Simulation summary

Task: estimate the r²SCAN result for an In atom (bonded to 6 O; 3.88 Å from the defect) at interstitial H (charge -1; as H on metal; nearest metals Ga at 1.6 Å, In at 2.3 Å, Zn at 2.7 Å, In at 2.8 Å and In at 3.3 Å) in amorphous In-Ga-Zn oxide (In:Ga:Zn = 3:2:1) (remark: not checked against measurements; a learned potential made the glass; usually not the lowest form at this charge; without the cell's charged background, about 0.2 eV higher per unit of positive charge; with the core hole its sign may differ).
Answer: initial-state indium 1s core-electron binding energy minus its mean value in the film without defects 0.29 eV and initial-state In 1s core-level binding energy shift relative to the same atom in the defect-free structure -0.02 eV